Crystal	Space group	Method	Result
Br6 Na1 Sb1	R-3, No. 148	AFQMC on cohesion (with the RPA's size correction)	E_coh (AFQMC) 2.32 eV/atom; correlation fraction of the cohesive energy (E_coh^corr/E_coh) 54 %
CoFe2SnO6	R3	r²SCAN+U	volume 10.8 Å3/atom
I6 Tl3 Y1	R3, No. 146	HSE06	computed band gap 3.60 eV
BiAu2Br5	I4/m	HSE06	computed smallest valence-to-conduction band separation at the same k-point 2.07 eV